HSE06 hybrid DFT gives tetragonal RbHI2 [I4/mcm] a calculated band gap of 4.78 eV.
r2SCAN meta-GGA predicts that Ga3AlAs3Sb [R3m] (+3.6% shear strain between [0001] and [1-100]) has a mean distance to the nearest neighbour of 2.472 Å, a shortest distance from Sb to its first shell of neighbours of 2.558 Å and a longest distance from Sb to its first shell of neighbours of 2.666 Å.
r2SCAN meta-GGA predicts that YFe2Si2 [I4/mmm] has a bulk modulus of 149 GPa.
HSE06 hybrid DFT gives Zr6CuSi2 [P-62m] a volume of 19.6 Å³/atom.
PET-OMAD-S (machine-learned potential) predicts that monoclinic ordered Mg0.5Cd0.5S0.75Se0.25 [Cm] has a formation energy of -0.98 eV/atom.
mBEEF gives Ca2CuPtN [P4/mmm] a volume of 18.2 Å³/atom.
r2SCAN meta-GGA gives tetragonal LaRu2SiGeN [I4mm] (remark: doubtful: the cell and its end members may not have kept one structure) an energy of mixing from LaRu2Si2N and LaRu2Ge2N in the I4/mmm structure of -0.606 meV/atom.
HSE06 hybrid DFT gives CsRbNa4Cu2S4 [Cmmm] a calculated band gap of 3.15 eV.